Computed values

HSE03 predicts that the (11-20) surface of Sn4MgTe5 [R-3m] (film 4.4 angstroms in thickness) has a calculated direct gap Eg,dir of 1.639 eV.
DFT-LDA gives the (11-20) surface of KScSe2 [R-3m] (5.9 Å film) an ionisation energy of 4.5 eV.